amorphous In-Si oxide (In:Si = 5:1) by DFT-HSE06 (remark: a learned potential made the glass; not checked against measurements) → CBM projected onto In, as a share of the total 45 %, CBM projected onto Si, as a share of the total 2 %, CBM projected onto O, as a share of the total 53 %
a-In-W-O with an In:W atomic ratio of 5:1 by DFT-HSE06 (remark: a learned potential made the glass; not checked against measurements) → CBM projected onto In, as a share of the total 43 %, CBM projected onto W, as a share of the total 2 %, CBM projected onto O, as a share of the total 55 %